crystal & symmetry & theory & result \\
\hline
LiTlTe & P4/nmm & HSE06 & calculated bandgap energy 1.3 eV \\
P2Cl4 & P-1 & r2SCAN+D4 & cell volume per atom 28 Å³/atom \\
CuYK$_2$Sb$_2$ & P-4m2 & HSE06 & calculated lowest direct bandgap 1.69 eV \\
Be$_3$Sb$_2$ & Ia-3 & r2SCAN & ρ 4.70 g/cm3; cohesive energy 3.03 eV/atom; DOS(E$_F$) 0.012 per eV per atom \\